Formula	System	Method	Remark	Result
H-terminated Si(001)-(2×1)	reaction CH3(g) + H* → CH4(g) (abstraction by a radical) at a surface Si atom, 2.36 nm² cell	HSE06-D3(BJ)//r2SCAN+rVV10	its k-points omit Γ, so the gap may be too wide	calculated energy gap of the unreacted thin slab including surface states 2.41 eV; highest occupied orbital energy E_HOMO of the unreacted slab (vacuum level at zero) -5.62 eV; lowest unoccupied eigenvalue of the slab prior to the step (E_vac = 0) -3.21 eV; calculated transition-state bandgap of the thin slab with surface states included 2.31 eV; calculated HOMO–LUMO gap of the thin slab after reaction (including surface states, any gaseous by-product removed) 1.57 eV; slab HOMO energy vs. vacuum after reaction (any gas-phase product removed) -5.33 eV
(0001)-oriented α-quartz (SiO2) with 9.7 × 10¹⁴ geminal surface hydroxyls per cm²	etch step (*O)SiF3 + PF3(g) → *OPF2 + SiF4(g) (PF3 breaking the last Si-O back bond; once the site has reacted with 1 HF), 1.44 nm² cell	r2SCAN+rVV10	-	calculated E_gap (thin slab, incl. surface states, before reaction) 6.26 eV; calculated HOMO–LUMO gap of the thin slab after the step (including surface states, any gaseous product removed) 6.01 eV
fluorinated monoclinic ZrO2(-111) carrying 18.0 F per square nanometre	etch step *ZrF4 + HCl(g) → *ZrF4-Cl + H (on 1 O), where Cl is shared with Zr (HCl splitting its H-Cl bond), at a site with one Zr that starts bonded to O at 1.97, O at 1.99, O at 2.24, F at 2.02, F at 2.07, F at 2.16 and F at 2.36 Å, 1.33 nm² cell	HSE06-D3(BJ)//r2SCAN+rVV10	the surface is metastable, as it has a lower form	calculated E_gap (thin slab, incl. surface states, before reaction) 5.85 eV; slab valence band maximum (VBM) including surface states, relative to vacuum, before reaction -10.49 eV; vacuum-referenced lowest unoccupied eigenvalue of the slab prior to the step -4.64 eV
F-covered Si0.5Ge0.5(100) surface (2×1, 1 F on each dimer atom)	etch step (*Ge)(*Si)GeF2 + H(g) → (*Si)GeHF2 + *Ge• (H• breaking the Ge-Ge back bond; once the site has reacted with 1 F2), at a site with one Ge that starts bonded to F at 1.72, F at 1.78, Si at 2.40 and Ge at 2.43 Å, whose 2.43 Å bond breaks, 1.22 nm² cell	HSE06-D3(BJ)//r2SCAN+rVV10	its k-points omit Γ, so the gap may be too wide; one random arrangement of the alloy	calculated E_gap (thin slab, incl. surface states, before reaction) 1.91 eV; slab valence band maximum (VBM) including surface states, relative to vacuum, before reaction -7.39 eV; vacuum-referenced lowest unoccupied eigenvalue of the slab prior to the step -5.48 eV; calculated energy gap E_g of the thin slab with its surface states after reaction, before product desorption 0.94 eV
clean AlN(10-10) surface	etch step *AlBr + HBr(g) → *AlBr-Br + H (on 1 N), where Br is shared with Al (HBr splitting its H-Br bond; once the site has reacted with 1 HBr), 0.93 nm² cell	HSE06-D3(BJ)//r2SCAN+rVV10	-	calculated E_gap (thin slab, incl. surface states, before reaction) 3.73 eV; slab valence band maximum (VBM) including surface states, relative to vacuum, before reaction -6.75 eV; vacuum-referenced lowest unoccupied eigenvalue of the slab prior to the step -3.02 eV
H/Ge(110) at a coverage of one H on every top-layer Ge atom	etch step (*Ge)(*GeH)2GeH → the surface without it + GeH2(g) (GeH2 leaving, with its neighbour's H), 1.36 nm² cell	HSE06-D3(BJ)//r2SCAN+rVV10	for the first to leave a perfect terrace; its k-points omit Γ, so the gap may be too wide	calculated HOMO–LUMO gap of the thin slab after the step (including surface states, any gaseous product removed) 0.95 eV; slab HOMO energy vs. vacuum after reaction, with any gas-phase product removed -5.20 eV; vacuum-referenced energy of the slab's lowest unoccupied state after reaction and desorption of any volatile product -4.24 eV
β-phase Si3N4(0001) at coverages of 6.0 NH2 nm⁻² and 6.0 NH nm⁻²	reaction N-H* + Nb(OEt)5 → N-Nb(OEt)4* + EtOH (first ligand exchange), 1.50 nm² cell	r2SCAN+rVV10	-	calculated energy gap of the unreacted thin slab including surface states 3.70 eV; calculated transition-state bandgap of the thin slab with surface states included 2.38 eV; calculated HOMO–LUMO gap of the thin slab after reaction (including surface states, any gaseous by-product removed) 2.83 eV
pristine (110) facet of GaP	reaction As2(g) → As2* (adsorption of a growth species), 1.25 nm² cell	HSE06-D3(BJ)//r2SCAN+rVV10	its k-points omit Γ, so the gap may be too wide	calculated slab gap (with surface states) before adsorption 2.34 eV; highest occupied level of the slab before adsorption, relative to vacuum -6.03 eV; bottom of the unoccupied states of the slab before adsorption, relative to the vacuum level -3.69 eV; calculated slab band gap with the molecule adsorbed 2.11 eV; slab HOMO after adsorption w.r.t. the vacuum level -6.07 eV; LUMO level of the slab with the molecule adsorbed (vacuum level = 0) -3.96 eV